DFT results

| Compound | System | Method | Remark | Result |
|---|---|---|---|---|
| bare TiN(100) surface | MoO2Cl2 adsorbed on a full inhibitor layer of hexafluoroacetylacetone (enol) (bound by Hhfac → C5HO2F6* + ½ H2; 2.8 per nm²), less one molecule per cell,, lateral cell area: 1.78 nm² | r²SCAN+rVV10 | its electronic state is in doubt | d$_{min}$(Cl_molecule–Ti_surface) 2.44 Å; d$_{min}$(O_molecule–Ti_surface) 1.88 Å; precursor Mo height above the top non-hydrogen atom of the undisturbed layer -3.2 Å; Bader net charge of the adsorbate -1.17 e |
| amorphous WO3 with 4.1 OH per nm² (a model of tungsten's native oxide) | H2 adsorbed on a full inhibitor layer of ethanol (bound by EtOH + OH* → C2H5O* + H2O; 3.4 per nm²), 1.46 nm² cell | transition-state theory on rev-vdW-DF2//r²SCAN+rVV10 | r2SCAN+rVV10 missed its lab check on layers' densities and losses; one patch of a glass that a learned potential made | Arrhenius activation energy for molecular desorption (250 °C) 0.01 eV; log10 k$_{des}$ (k$_{des}$ in s⁻¹) for desorption of the intact molecule at 150 °C 12.6; log10 k$_{des}$ (k$_{des}$ in s⁻¹) for desorption of the intact molecule at 250 °C 12.6; log10 k$_{des}$ (k$_{des}$ in s⁻¹) for desorption of the intact molecule at 350 °C 12.6; log10 k$_{des}$ (k$_{des}$ in s⁻¹) for desorption of the intact molecule at 450 °C 12.6 |
| clean ruthenium (0001) surface | reaction Hf(NMe2)4 → C8H23HfN4* + H* (by C-H scission; Hf(NMe2)4 = tetrakis(dimethylamido)hafnium) at a full inhibitor layer of pentanenitrile (bound by BuCN → C5H8N* + ½ H2; 2.5 per nm²), less one molecule per cell,, lateral cell area 1.57 nm², under 10 Pa of gas | transition-state theory on rev-vdW-DF2//r²SCAN+rVV10 | not checked against measurements; a higher saddle may lie on the way; an unconfirmed saddle; no path to this product was searched; with estimated vibrations | log k$_{b}$ (base 10, backward reaction, s⁻¹) at 250 °C 7.5 |
| clean copper (111) surface | reaction Ru(dmpd)2 → C14H21Ru* + H* (by C-H scission; Ru(dmpd)2 = bis(2,4-dimethylpentadienyl)ruthenium) at a full inhibitor layer of butanethiol (bound by BuSH → C4H9S* + ½ H2; 6.1 per nm²), less one molecule per cell,, lateral cell area: 1.48 nm² | rev-vdW-DF2//r²SCAN+rVV10 | not checked against measurements; a product has no bond to the surface, and might desorb; a surface atom is drawn up, over an unknown barrier | adsorbed-product state energy with respect to the isolated reactants 1.71 eV |